LDA gives Ba$_2$SnPbO$_6$ (Fm-3m) an elastic Debye temperature of 455.5 K.
optB88-vdW gives Pt2CuAl6 (P-3m1) a density of states within about 0.2 eV of the Fermi level of 0.347 states/eV per atom.